{"formula": "CaYThSb3", "sg": "Imm2, #44", "xc": "r²SCAN", "formation energy [eV/atom]": -1.27}
{"formula": "TiVO4", "sg": "Pmma, #51", "xc": "r2SCAN+rVV10", "volume [Å³/atom]": 11.1}